Calculated properties

Task: estimate the r²SCAN result for an Al-on-Hf substitution (Al(Hf)) in m-hafnia (spin magnetic moments of 1 and 0 μB in charge states 0 and -1, respectively) (remark: the same atoms are lower as another defect; such values missed their lab check).
Answer: effective harmonic phonon energy of the q = 0 potential energy curve in the 0/-1 configuration coordinate diagram 20 meV, relaxation energy in charge state -1, from the equilibrium geometry of charge state 0 0.96 eV, Huang–Rhys factor in charge state -1, starting from the geometry of charge state 0 25, effective harmonic phonon energy of the q = -1 potential energy curve in the 0/-1 configuration coordinate diagram 32 meV and spectral width of the emission at T = 0 K (e⁻ capture, initial q = 0) 0.54 eV